Computed values

* PdPtPI in P3m1: GGA-PBE density of states within about 0.2 eV of the Fermi energy 0.832 states/eV per atom
* Ti2HfSi3 in Cmmm, No. 65, under an applied pressure of 4 GPa: GGA-PBEsol (remark: doubtful) density of states within about 0.2 eV of the Fermi energy 0.496 states/eV per atom
* Mo3Zr3Si2 in R32, No. 155, (0001) biaxial strain, ε = +2%: revTPSS density of states within about 0.2 eV of the Fermi energy 1.004 states/eV per atom
* BiIn in R-3m, No. 166: GGA-PBE density of states within about 0.2 eV of the Fermi energy 0.562 states/eV per atom
* ScGe in Fm-3m, No. 225: GGA-PBEsol density of states within about 0.2 eV of the Fermi energy 0.822 states/eV per atom, avg. Fermi velocity v_F 5.330 10⁵ m/s
* Au4InSn in R3: GGA-PBEsol density of states within about 0.2 eV of the Fermi energy 0.298 states/eV per atom
* Mo3Ag in Pm-3m, No. 221: DFT-LDA density of states within about 0.2 eV of the Fermi energy 0.597 states/eV per atom, avg. Fermi velocity v_F 6.427 10⁵ m/s, Hill shear modulus 99.02 GPa, VRH-averaged elastic modulus E 263.7 GPa, stiffness matrix element C11 319.9 GPa, stiffness matrix element C12 230.9 GPa
* Ge7C in R3, No. 146: r²SCAN density of states within about 0.2 eV of the Fermi energy 0.168 states/eV per atom
* ZnAgPt2 in Pmmm, No. 47, (100) biaxial strain, ε = -2%: WC density of states within about 0.2 eV of the Fermi energy 0.330 states/eV per atom, avg. Fermi velocity v_F 8.151 10⁵ m/s
* rock-salt TiC in Fm-3m, No. 225: r2SCAN+rVV10 density of states within about 0.2 eV of the Fermi energy 0.130 states/eV per atom, Hill shear modulus 195.4 GPa, VRH-averaged elastic modulus E 471.5 GPa, stiffness matrix element C11 547.8 GPa, stiffness matrix element C12 127.5 GPa, stiffness matrix element C44 186.2 GPa; vs expt.: shear modulus = 193 GPa (298 K), Young's modulus = 470 GPa (fcc), C11 = 500 GPa (NaCl structure), C12 = 110 GPa (single crystal), C44 = 175 GPa (cubic, single crystal, 298 K)
* CoMnLu in Imma, No. 74: GGA-PBEsol (remark: not the ground state) density of states within about 0.2 eV of the Fermi energy 0.965 states/eV per atom, DOS spin polarization near E_F 4.49 %, largest on-site spin moment 0.986 μB
* Li2H2AsCl in Pm, No. 6, lattice fixed to that of Li2H2PCl: GGA-PBE density of states within about 0.2 eV of the Fermi energy 0.060 states/eV per atom
* Ti4O5 in I4/m, No. 87, under an applied pressure of 3 GPa: rSCAN density of states within about 0.2 eV of the Fermi energy 0.425 states/eV per atom
* Ta3CN2 in Amm2, +1% biaxial strain in the (010) plane: GGA-PBE (remark: doubtful: the average over energy may be far from the value at the Fermi level itself, and can even change the other way) density of states within about 0.2 eV of the Fermi energy 0.220 states/eV per atom
* Sc2PCl in Fmmm, No. 69, under an applied pressure of 6 GPa: rSCAN density of states within about 0.2 eV of the Fermi energy 0.597 states/eV per atom
* InPtZn in Imma: LDA (VWN) density of states within about 0.2 eV of the Fermi energy 0.333 states/eV per atom